r2SCAN meta-GGA predicts that BiSbSiO6 (P312, no. 149) has a formation energy of -1.94 eV/atom.
r2SCAN meta-GGA predicts that Tl2WO6 (P42/mnm, no. 136) has a formation energy of -1.39 eV/atom.
r2SCAN meta-GGA predicts that Na2PtAl2 (R-3m, no. 166) has a formation energy of -0.45 eV/atom.
r2SCAN meta-GGA gives MgSbF5 (P21/c) a formation energy of -3.02 eV/atom.
r2SCAN meta-GGA predicts that Pt4Zn3Ge4 (R-3m) has a formation energy of -0.41 eV/atom.
r2SCAN meta-GGA predicts that La3Ta2N6 (I4/mmm, no. 139) has a formation energy of -1.65 eV/atom.
r²SCAN+rVV10 predicts that NaBiTeS (F-43m, no. 216) has a formation energy of -0.74 eV/atom.
r2SCAN meta-GGA gives Ni3CuAl4 (Im-3m, no. 229) a formation energy of -0.57 eV/atom.
r²SCAN+rVV10 gives RbSc13Hf6S32 (P-1, no. 2) a formation energy of -2.04 eV/atom.
HSE06 hybrid DFT predicts that Cs2TiP4O13 (P-1, no. 2) has a formation energy of -2.49 eV/atom.
r2SCAN meta-GGA predicts that CuPS (Pbcn, no. 60) has a formation energy of -0.30 eV/atom.
r2SCAN meta-GGA predicts that CdZn3As4O14 (P21, no. 4) has a formation energy of -1.46 eV/atom.
HSE06 hybrid DFT gives yttrium tungstate (Y2W3O12) (C2/c, no. 15) a formation energy of -2.68 eV/atom. In the lab, Y2W3O12 (Pbcn) shows a formation enthalpy of -4740 kJ/mol.
r²SCAN+U gives NaLi4CuCo3Si3O12 (Pc, no. 7) a formation energy of -2.26 eV/atom.
r2SCAN meta-GGA predicts that Sc2Ir2O7 (Fd-3m, no. 227) has a formation energy of -2.18 eV/atom.
r2SCAN meta-GGA predicts that Sn2GeF6 (P-1) has a formation energy of -2.33 eV/atom.